Calculated properties

Calculations on the reactant adduct in the vapor-phase ligand-exchange step HfHI3 + AlH3 → HfH2I2 + AlH2I (multiplicity: singlet) with ωB97X-D3(BJ) yield a relative entropy at 298 K and 1 bar (vs. separated reactants) of -163.1 J/(mol K), a hafnium–aluminum interatomic distance for the additional bond joining the reactants of 2.62 Å, a Mayer bond order (MBO) of the additional Hf–Al bond linking the reactants of 0.60, a hafnium–hydrogen interatomic distance for the additional bond joining the reactants of 2.08 Å, a Mayer bond order (MBO) of the additional Hf–H bond linking the reactants of 0.37 and a hydrogen–aluminum interatomic distance for the additional bond joining the reactants of 1.67 Å.
Calculations on the reactant complex of the gas-phase protolysis TaH3Cp2 + CH3C(O)OH → TaH2(CH3C(O)O)Cp2 + H2 (multiplicity: singlet) with ωB97X-D3(BJ) yield a relative entropy at 298 K and 1 bar (vs. separated reactants) of -158.3 J/(mol K) and a sum of Hirshfeld charges on the atoms of the first reactant of 0.05 e.
Calculations on the reactant complex of the gas-phase reaction Zr(N(CH3)2)4 + C6H5OH → Zr(OC6H5)(N(CH3)2)3 + HN(CH3)2 (singlet; second reactant: a molecular model of a phenolic hydroxyl; surface modeled: an oxidised carbon mask, or a resist) with ωB97X-D3(BJ) yield a relative entropy at 298 K and 1 bar (vs. separated reactants) of -188.8 J/(mol K) and a sum of Hirshfeld charges on the atoms of the first reactant of 0.06 e.
With ωB97X-D3(BJ), we obtain for the pre-reaction complex of the gas-phase protolysis IrF6 + CH3C(O)OH → Ir(CH3C(O)O)F5 + HF (quartet state) a relative entropy at 298 K and 1 bar (vs. separated reactants) of -133.1 J/(mol K), a sum of Hirshfeld charges on the atoms of the first reactant of -0.52 e and a fragment spin population of reactant 1 of 2.00.
With ωB97X-D3(BJ), we obtain for the reactant complex of the gas-phase oxidative addition Ru(cod)(CO)2 + CH3OH → RuH(CH3O)(cod)(CO)2 (singlet; cod: 1,5-cyclooctadiene) a relative entropy at 298 K and 1 bar (vs. separated reactants) of -165.7 J/(mol K) and a sum of Hirshfeld charges on the atoms of the first reactant of -0.15 e.
With ωB97X-D3(BJ), we obtain for the reactant complex of the gas-phase abstraction Sc(Me-amd)3 + CH3 → Sc(CH3NC(CH3)NCH2)(Me-amd)2 + CH4 (doublet; Me-amd: N,N'-dimethylacetamidinate) a relative entropy at 298 K and 1 bar (vs. separated reactants) of -93.5 J/(mol K), a sum of Hirshfeld charges on the atoms of the first reactant of -0.03 e and a fragment spin population of reactant 1 of 0.05.
With ωB97X-D3(BJ) (ωB97X-V for some structures), we obtain for the product complex of the gas-phase ligand exchange Ru(acac)2(CO)2 + BH3 → RuH(acac)(CO)2 + BH2OC(CH3)(CHC(CH3)(O)) (singlet; acac: acetylacetonate) a relative entropy at 298 K and 1 bar (vs. separated reactants) of -151.6 J/(mol K).
With ωB97X-D3(BJ), we obtain for the reactant complex of the gas-phase protolysis TaH3Cp2 + HI → TaH3CpI + CpH (singlet) a relative entropy at 298 K and 1 bar (vs. separated reactants) of -136.7 J/(mol K) and a sum of Hirshfeld charges on the atoms of the first reactant of 0.10 e.